wurtzite GaN in P63mc, As on N's site next to B on Ga's site, charge +1, spin 1/2, about Cs symmetry, nucleus: Ga with 3 N at 1.92 to 1.93 Å and 1 As at 2.31 Å, 2.31 Å from the atom with the most spin; PBEsol on HSE06 geometries; C<sub>Q</sub>(⁶⁹Ga): 15.3 MHz; spin-up minus spin-down electron count in the atom's Voronoi cell: 0.013 electrons